## Cs2PoI6 in Fm-3m
r2SCAN results
ε∞ (isotropic average): 4.490
orientationally averaged refractive index in the long-wavelength limit: 2.119
double refraction (ne − no): 0.000

## OsP4 in C2221
PBEsol results
remark: doubtful
ε∞ (isotropic average): 18.15
orientationally averaged refractive index in the long-wavelength limit: 4.260

## ordered Ga0.5Al0.5P0.5As0.5 in Pmm2, pressurized to 6 GPa
PBEsol results
remark: doubtful
ε∞ (isotropic average): 9.988
orientationally averaged refractive index in the long-wavelength limit: 3.160

## CdPb2SnS4 in C2/m
r2SCAN results
remark: doubtful
ε∞ (isotropic average): 14.02
orientationally averaged refractive index in the long-wavelength limit: 3.744

## ordered Cs2CuP0.5Sb0.5 in Amm2
PBEsol results
remark: doubtful
ε∞ (isotropic average): 7.338
orientationally averaged refractive index in the long-wavelength limit: 2.709

## Pb2CdBeTe4 in P3m1
PBEsol results
remark: doubtful
ε∞ (isotropic average): 11.02
orientationally averaged refractive index in the long-wavelength limit: 3.320

## Li2CAs2 in I4/mmm
PBEsol results
remark: doubtful
ε∞ (isotropic average): 12.58
orientationally averaged refractive index in the long-wavelength limit: 3.547

## Ba2ScNbO6 in Amm2, biaxial ε∥ = -4.5%, (010) plane
PBEsol results
remark: doubtful
ε∞ (isotropic average): 5.316
orientationally averaged refractive index in the long-wavelength limit: 2.305

## AgAl2AsSe2 in I-4m2
PBEsol results
remark: doubtful
ε∞ (isotropic average): 8.248
orientationally averaged refractive index in the long-wavelength limit: 2.872

## AgAuZnSiS4 in I-4
PBEsol results
remark: doubtful
ε∞ (isotropic average): 8.106
orientationally averaged refractive index in the long-wavelength limit: 2.847

## RbRhS2 in R-3m
PBEsol results
remark: doubtful
ε∞ (isotropic average): 10.48
orientationally averaged refractive index in the long-wavelength limit: 3.237

## rhombohedral perovskite potassium niobate, biaxial ε∥ = +2%, (10-10) plane
LDA results
ε∞ (isotropic average): 5.244
orientationally averaged refractive index in the long-wavelength limit: 2.290
lab value: unstrained KNbO3 (Amm2): electronic permittivity = 4.69, refractive index = 2.3